Calculated properties

r2SCAN gives Al at a substitutional site in Si (charge -1, Td symmetry, atom: the defect's Al, with 4 Si as neighbours) a single-atom (Einstein) wavenumber (stiffest axis, with all other atoms held) of 345 cm-1, a single-atom (Einstein) wavenumber (middle axis, with all other atoms held) of 345 cm-1, a single-atom (Einstein) wavenumber (softest axis, with all other atoms held) of 341 cm-1 and a single-atom (Einstein) wavenumber (stiffest axis, with all other atoms held, 64-site cell, one k-point) of 352 cm-1.

PBEsol at r2SCAN's lattice predicts that the complex formed by an O-on-N antisite and a N-on-O antisite in sinoite (Si<sub>2</sub>N<sub>2</sub>O) (charge -2, C1 symmetry, atom: the defect's O, with 2 Si as neighbours) (remark: the structure may be metastable in r2SCAN) has a single-atom (Einstein) wavenumber (stiffest axis, with all other atoms held) of 546 cm-1.

PBEsol predicts that S at a substitutional site in Ge (at the measured lattice, charge +2, Td symmetry, atom: the defect's S, with 4 Ge as neighbours) has a single-atom (Einstein) wavenumber (stiffest axis, with all other atoms held, 64-site cell, one k-point) of 218 cm-1.

RPBE at r2SCAN's lattice predicts that interstitial C in β-Si<sub>3</sub>N<sub>4</sub> (charge -2, C1 symmetry, atom: the defect's C, with 1 N and 3 Si as neighbours) has a single-atom (Einstein) wavenumber (stiffest axis, with all other atoms held) of 925 cm-1.

HSE06 at r2SCAN's lattice predicts that interstitial B in 4H-SiC (4H polytype, charge +2, C3v symmetry, atom: the defect's B, with 3 C and 3 Si as neighbours) has a single-atom (Einstein) wavenumber (stiffest axis, with all other atoms held) of 684 cm-1.

r2SCAN predicts that the complex formed by interstitial H and B at the Be position in wurtzite BeO (space group P6<sub>3</sub>mc) (charge -2, C1 symmetry, atom: the defect's B, with 1 H, 2 O and 2 Be as neighbours) has a single-atom (Einstein) wavenumber (stiffest axis, with all other atoms held) of 1067 cm-1, a single-atom (Einstein) wavenumber (middle axis, with all other atoms held) of 833 cm-1 and a single-atom (Einstein) wavenumber (softest axis, with all other atoms held) of 609 cm-1.

r2SCAN predicts that the complex formed by N at the O position and Ga at the Si position in alpha-quartz SiO<sub>2</sub> (charge -1, C1 symmetry, atom: the defect's N, with 1 Si and 1 Ga as neighbours) has a single-atom (Einstein) wavenumber (stiffest axis, with all other atoms held) of 881 cm-1, a single-atom (Einstein) wavenumber (middle axis, with all other atoms held) of 463 cm-1 and a single-atom (Einstein) wavenumber (softest axis, with all other atoms held) of 275 cm-1.

r2SCAN gives the complex formed by Si at the Hf position and C at the O position in m-HfO<sub>2</sub> (charge -2, at a 4-fold site of O, C1 symmetry, atom: the defect's Si, with 3 O and 1 C as neighbours) a single-atom (Einstein) wavenumber (stiffest axis, with all other atoms held) of 578 cm-1, a single-atom (Einstein) wavenumber (middle axis, with all other atoms held) of 541 cm-1 and a single-atom (Einstein) wavenumber (softest axis, with all other atoms held) of 436 cm-1.

HSE06 at r2SCAN's lattice gives N at a substitutional site in cubic diamond (C) (charge 0, C3v symmetry, atom: the defect's N, with 3 C as neighbours) a single-atom (Einstein) wavenumber (stiffest axis, with all other atoms held) of 974 cm-1.

r2SCAN predicts that the complex formed by interstitial H and Sn at the Ge position in zinc-blende SiGe (an ordered alloy, charge -1, C3v symmetry, atom: the defect's H, with 1 Si as neighbours) (remark: the cell may be too small) has a single-atom (Einstein) wavenumber (stiffest axis, with all other atoms held) of 1453 cm-1, a single-atom (Einstein) wavenumber (middle axis, with all other atoms held) of 789 cm-1 and a single-atom (Einstein) wavenumber (softest axis, with all other atoms held) of 784 cm-1.

r2SCAN gives the complex formed by a native O interstitial and interstitial H in monoclinic hafnium zirconium oxide HfZrO<sub>4</sub> (space group Pc) (polar orthorhombic phase, Hf and Zr in alternate (001) planes, charge +1, at a 3-fold site of O, C1 symmetry, atom: the defect's H, with 1 O and 1 Hf as neighbours) a single-atom (Einstein) wavenumber (stiffest axis, with all other atoms held) of 3519 cm-1, a single-atom (Einstein) wavenumber (middle axis, with all other atoms held) of 920 cm-1 and a single-atom (Einstein) wavenumber (softest axis, with all other atoms held) of 782 cm-1.

r2SCAN predicts that the complex formed by N at the O position and C at the Al position in α-Al<sub>2</sub>O<sub>3</sub> (space group R-3c) (charge -2, C1 symmetry, atom: the defect's C, with 1 N as neighbours) has a single-atom (Einstein) wavenumber (stiffest axis, with all other atoms held) of 1284 cm-1, a single-atom (Einstein) wavenumber (middle axis, with all other atoms held) of 532 cm-1 and a single-atom (Einstein) wavenumber (softest axis, with all other atoms held) of 455 cm-1.

r2SCAN predicts that N on O's site next to interstitial H in bixbyite In2O3 (space group Ia-3) (charge 0, C1 symmetry, atom: the defect's H, with 1 N as neighbours) has a single-atom (Einstein) wavenumber (stiffest axis, with all other atoms held) of 3223 cm-1, a single-atom (Einstein) wavenumber (middle axis, with all other atoms held) of 1005 cm-1 and a single-atom (Einstein) wavenumber (softest axis, with all other atoms held) of 780 cm-1.

HSE06 at r2SCAN's lattice predicts that a N-on-Al antisite in aluminum nitride AlN (charge +2, C3v symmetry, atom: the defect's N, with 4 N as neighbours) has a single-atom (Einstein) wavenumber (stiffest axis, with all other atoms held) of 717 cm-1.

PBEsol at r2SCAN's lattice gives N on O's site next to Ta on Zr's site in monoclinic ZrO2 (space group P21/c) (charge 0, at a 4-fold site of O, C1 symmetry, atom: the defect's N, with 1 Ta, 3 Zr and 3 O as neighbours) a single-atom (Einstein) wavenumber (stiffest axis, with all other atoms held) of 672 cm-1.

r2SCAN predicts that the complex formed by F at the O position and Cu at the Zn position in zinc oxide ZnO (charge +1, Cs symmetry, atom: the defect's F, with 3 Zn and 1 Cu as neighbours) has a single-atom (Einstein) wavenumber (stiffest axis, with all other atoms held) of 295 cm-1, a single-atom (Einstein) wavenumber (middle axis, with all other atoms held) of 289 cm-1 and a single-atom (Einstein) wavenumber (softest axis, with all other atoms held) of 198 cm-1.